First-principles data

[HSE06] InSb₂Se (P1̄), (010) face, film thickness 14.0 Å: ionization potential (IP) = 5.01 eV
[r²SCAN] ordered In₀.₂Ga₀.₈Sb (Imm2), (100) face, film thickness 8.8 Å: ionization potential (IP) = 4.75 eV